DFT-PBEsol run on tetragonal IrZr2 (I4/mcm, No. 140), [100]–[001] shear strain: +3% (remark: without LO-TO splitting) finished: highest optical phonon frequency at Γ = 208 cm⁻¹
QSGW run on 2H-CuYO2, biaxially strained by -1% in the (0001) plane finished: theoretical minimum direct energy gap = 5.296 eV
DFT (LDA) run on Cd4SeTe3 (Cmmm) finished: average volume per atom = 24.8 A^3/atom
DFT-PBEsol run on tetragonal NiPdCaP2 (I-4m2, No. 119), ε_[001] = +3.6%, uniaxial (remark: without LO-TO splitting) finished: highest optical phonon frequency at Γ = 371 cm⁻¹
DFT-HSE06 run on tetragonal IrLiK2Cl6 (I4/m, No. 87) finished: theoretical band gap = 3.23 eV
DFT-PBEsol run on tetragonal Rb4SSe (P4/mmm, No. 123), biaxially strained by -0.5% in the (001) plane (remark: without LO-TO splitting) finished: highest optical phonon frequency at Γ = 159 cm⁻¹
HLE16 run on tetragonal Hg2SiTe4 (I-42m, No. 121) (remark: doubtful) finished: one-third of the trace of the high-frequency dielectric tensor = 8.480, polarization-averaged long-wavelength refractive index = 2.912
DFT-PBEsol run on cubic GaTi6Si (Pm-3, No. 200) finished: formation energy = -0.43 eV per atom